Task: estimate the DFT-PBEsol result for orthorhombic Ga5P2As3 (Imm2).
Answer: longitudinal speed of sound in a polycrystal 5.316 km/s, transverse speed of sound in a polycrystal 3.107 km/s and elastic Debye temperature 368.4 K

Q: What does DFT-PBE give for the O_N defect in hexagonal HfNbN2 (hafnium niobium nitride) (P-6m2) (1 in 18)?
A: The density of states within about 0.4 eV of the Fermi level is 0.342 states/eV per atom.

Q: What does DFT-PBEsol give for the (001) surface of monoclinic PtNi2 intermetallic (P2/m) (12.5 Å film)?
A: The mean distance to the nearest neighbour is 2.500 Å, the distance between the film's outermost nuclei is 10.38 Å and the shortest distance between two atoms is 2.474 Å.

Task: estimate the DFT-PBE result for TaRu2Al (P4/mmm).
Answer: lattice constant a 3.118 Å and lattice constant c 6.096 Å

Task: estimate the DFT-PBE result for the (110) surface of B2 cobalt aluminide (5.9 Å film) (remark: doubtful: it includes the strain energy of another functional's geometry).
Answer: surface energy 2.1 J/m²

Task: estimate the HSE06@PBE result for the (110) surface of rock-salt barium telluride (12.5 Å film).
Answer: calculated band gap 2.0 eV

Q: What does DFT-PBEsol give for the (11-20) surface of rhombohedral HfZrC2 (hafnium zirconium carbide) (R-3m) (6.6 Å film)?
A: The mean distance to the nearest neighbour is 2.164 Å, the distance between the film's outermost nuclei is 4.706 Å and the shortest distance between two atoms is 2.146 Å.

Task: estimate the DFT-r2SCAN result for the Ge_Sb defect in half-Heusler NiMnSb (F-43m) (25% Ge).
Answer: density of states within about 0.4 eV of the Fermi level 0.341 states/eV per atom, spin polarisation near the Fermi level 42.14 %, net spin moment of the cell 15.45 μB and largest spin moment on one atom 3.926 μB

Task: estimate the PBE0@PBE result for the (100) surface of t-zirconium dioxide (5.4 Å film).
Answer: ionization potential 6.5 eV

Task: estimate the DFT-PBE result for the (010) surface of monoclinic AlGa5P6 (aluminum gallium phosphide) (Cm) (17.5 Å film).
Answer: surface energy 0.7 J/m²

Task: estimate the r²SCAN+D3(BJ) result for the I_Se defect (site 1 of 2) in triclinic Cd3Hg3Se2Te4 (P1) (1 in 4) (remark: doubtful: it includes the strain energy of another functional's geometry).
Answer: substitution energy 0.5 eV

Task: estimate the SevenNet-l3i5 (machine-learned potential) result for a neutral Ti-on-Ca antisite in SrCaTi2O6 (I-42m) (40-atom cell, from the pure elements).
Answer: formation energy 2.6 eV

Q: What does LAK give for tetragonal Ti2Nb2CN3 (I4/mmm)?
A: The density of states within about 0.4 eV of the Fermi level is 0.413 states/eV per atom.

Q: What does DFT-PBE give for a sheet of Sn2SiGeSe8?
A: The electron affinity is 5.6 eV.

Task: estimate the DFT-PBEsol result for the O_N defect (next to 3 Al and 1 In) in monoclinic InAlN2 (indium aluminum nitride) (Cm) (under +1% of biaxial strain in the (10-10) plane (on the ordered crystal's own axes), 1 in 16).
Answer: lattice constant a 5.703 Å, lattice constant b 3.340 Å, lattice constant c 5.503 Å, mean distance from the doped site to its 4 nearest neighbours 2.121 Å and change in volume per atom 0.342 %

Task: estimate the DFT (LDA) result for orthorhombic MgZnO2 (magnesium zinc oxide) (Cmmm).
Answer: volume 12 Å³ per atom

Task: estimate the DFT (LDA) result for rhombohedral NaLiNb2O6 (sodium lithium niobium oxide) (R3).
Answer: volume 11 Å³ per atom

Task: estimate the r²SCAN+rVV10 result for the (001) surface of monoclinic Al2Ge2O7 (C2/c) (13.7 Å film) (remark: doubtful: it includes the strain energy of another functional's geometry).
Answer: surface energy 1.6 J/m²

Task: estimate the WC result for the (010) surface of orthorhombic Nb2WMo intermetallic (Cmmm) (4.5 Å film).
Answer: density of states within about 0.2 eV of the Fermi level 1.076 states/eV per atom

Q: What does DFT-PBE give for the (010) surface of orthorhombic NiGe (nickel germanide) (Pmmn) (6.7 Å film)?
A: The mean distance to the nearest neighbour is 2.381 Å, the distance between the film's outermost nuclei is 5.001 Å and the shortest distance between two atoms is 2.346 Å.

Task: estimate the HSE06+D3(BJ) result for the neutral V_In defect (site 1 of 3) in trigonal In3GaN4 (indium gallium nitride) (P3m1) (32-atom cell).
Answer: net spin moment of the cell 3 μB and largest spin moment on one atom 0.558 μB

Task: estimate the DFT-PBEsol result for a neutral Mn vacancy in rock-salt MnO (Fm-3m) (32-atom cell) (remark: not the ground state).
Answer: density of states within about 0.4 eV of the Fermi level 0.535 states/eV per atom, spin polarisation near the Fermi level 32.86 %, net spin moment of the cell 67.19 μB and largest spin moment on one atom 4.156 μB

Q: What does DFT (LDA) give for tetragonal KMn2As2 (potassium manganese arsenide) (I4/mmm) (remark: doubtful)?
A: The density of states within about 0.4 eV of the Fermi level is 0.566 states/eV per atom.

Task: estimate the DFT-r2SCAN result for a 2D sheet of TiS3 (titanium trisulfide).
Answer: electron affinity 5.0 eV